Calculated properties

Task: estimate the r2SCAN+D3(BJ) result for a neutral Hf vacancy in HfZrS2Te2 in P3m1 (24-atom cell, from the pure elements).
Answer: energy of formation 5.15 eV

Q: What does DFT-PBE give for B2 CoFe(110) surface (6.0-Å-thick slab)?
A: The vacuum work function is 4.83 eV.

Q: What does DFT-PBEsol give for rock salt tin telluride(001) surface in Fm-3m, #225 (6.3-Å-thick slab)?
A: The γ_surf is 0.20 J m-2.

Q: What does HSE06@PBE give for a two-dimensional crystal of zirconium disulfide in P-3m1, #164 (5-layer)?
A: The calculated band gap E_g is 1.80 eV.
Experimentally, ZrS2 (P-3m1) has a band gap of 1.68 eV (n-type).

Task: estimate the PBE+D3(BJ) result for a two-dimensional crystal of 2H-tin disulfide (3-layer).
Answer: ionisation energy 6.67 eV
Measurements on SnS2 (P-3m1) find an ionisation energy of 6.44 eV (single crystal, 300 K, slight surface contamination, possible band bending, XPS).

Q: What does DFT-PBE give for SnSi3 in I-42d?
A: The formation energy is 0.34 eV/atom.

Q: What does PBE+D3(BJ) give for a two-dimensional crystal of PtS2Se2Sn in C2/m, #12 (2-layer)?
A: The CBM depth below vacuum is 4.82 eV.

Task: estimate the DFT-PBE result for As2MgSn(11-20) surface in R3m, #160 (4.3-Å-thick slab).
Answer: CBM depth below vacuum 4.13 eV

Q: What does PET-MAD-S 1.6 (machine-learned potential) give for LaNaP4Zn4 in P2/m, #10?
A: The B_0 is 66 GPa.

Task: estimate the PBE+D3(BJ) result for a two-dimensional crystal of arsenic triselenide in C2/m, #12 (1-layer-thick film).
Answer: formation energy -0.02 eV/atom

Task: estimate the r2SCAN+D4 result for the C_N defect (site 2 of 3) in Al5GaN6 in P31m, #157 (with 16.7% carbon).
Answer: total spin moment per cell 1 μ_B and largest local spin magnetic moment μ_spin 0.312 μ_B

Task: estimate the PBE0@PBE result for Al3GaIn2N6 in Cm, #8.
Answer: calculated band gap E_g 3.10 eV